DFT results

Crystal; Space group; Case; Method; Energy to give off N2 [eV per molecule]; Mass that the first step gives off as N2 [%]
Ge3(BO3)N3; P63/m; species: N2; r2SCAN meta-GGA; 0.57; 8.8